Calculated properties

- HfW2MoSi4 (space group Pm): DFT (r2SCAN) density 10.61 g/cm³, mean distance to the nearest neighbour 2.520 Å, lattice constant a 4.833 Å, lattice constant b 4.107 Å, lattice constant c 5.950 Å, β of the conventional cell 91.97 °